Within r2SCAN+D3(BJ), Mo3S4Te2 (space group P3m1) is found to have a ΔH_f of -0.7 eV per atom. Within DFT-HSE06, Hf2Te (space group Cmcm) (remark: doubtful: it includes the strain energy of another functional's geometry) is found to have a ΔH_f of -0.4 eV per atom. AgBaSi6 (space group P4/mmm) was studied in DFT-PBEsol, where its ΔH_f equals 0.0 eV per atom. IrTi5 (space group P4/mmm) was studied in vdW-DF (remark: doubtful: it includes the strain energy of another functional's geometry), where its ΔH_f equals -0.3 eV per atom. NbMoWReSe8 (space group Pmm2) was studied in PET-OMat-S (machine-learned potential) (remark: doubtful: it includes the strain energy of another functional's geometry), where its ΔH_f equals -0.6 eV per atom. KCuBi2O2S2 (space group P-4m2) was studied in DFT (LDA), where its ΔH_f equals -0.8 eV per atom. GeN4SiZn2 (space group I-4) was studied in PET-OMAD-S (machine-learned potential), where its ΔH_f equals -0.6 eV per atom. Within DFT-PBEsol, WPd (space group P4/nmm) is found to have a ΔH_f of 0.1 eV per atom. Ni5CuIn4 (space group P4/mmm) was studied in N12, where its ΔH_f equals -0.2 eV per atom. HfIr5Al4 (space group P4/mmm) was studied in DFT-r2SCAN, where its ΔH_f equals -1.1 eV per atom. Within rVV10, C3H5NTe2 (space group P-1) is found to have a ΔH_f of 0.1 eV per atom. CGe (space group P3m1) was studied in DFT-PBEsol, where its ΔH_f equals 0.4 eV per atom. Cu3FePdNi3 (space group P4mm) was studied in SevenNet-l3i5 (machine-learned potential), where its ΔH_f equals 0.0 eV per atom. Within DFT-PBEsol, Co6FeNi (space group Cmmm) is found to have a ΔH_f of 0.0 eV per atom. Bi2OS2 (space group P21/c) was studied in DFT-PBEsol, where its ΔH_f equals -0.7 eV per atom. Within DFT-PBEsol, CCoMnSi2Y2 (space group Cm) is found to have a ΔH_f of -0.8 eV per atom.